Simulation summary

tetragonal ordered Si0.5Ge0.5 (No. 119), uniaxial [110] strain of +3%, laterally clamped
functional: HSE06@PBE
calculated smallest direct gap: 1.004 eV

trigonal ordered InSe0.5S0.5 (No. 164)
functional: PBE+D3(BJ)
remark: without LO-TO splitting
maximum zone-center phonon frequency (no LO-TO splitting): 274 1/cm

Zn5S4Se (R3m)
functional: DFT (PBE)
m_h* (harmonic average over directions): 0.400 m0

L12 Pt3Pb
functional: revPBE
density of states N(E) averaged over approximately E_F ± 0.2 eV: 0.310 states/eV per atom
mean Fermi velocity ⟨v_F⟩: 2.901 10⁵ m/s

tetragonal MnCuZnAl (No. 99), strained +3.38% in shear between [100] and [001]
functional: DFT (PBEsol)
net magnetic moment μ: 0.60 Bohr magnetons per atom

trigonal Ti3W3Al2C4 (No. 164)
functional: PET-MAD-S 1.6 (machine-learned potential)
average volume per atom: 12.4 Å³ per atom

monoclinic PbGeO2 (No. 8), pressurized to 2 GPa
functional: rev-vdW-DF2
longest Ge bond length in the first coordination shell: 1.979 angstrom
relative volume change: -6.164 %

monoclinic CuSbI4 (No. 10)
functional: GW (G0W0 from LDA)
calculated energy gap: 0.94 eV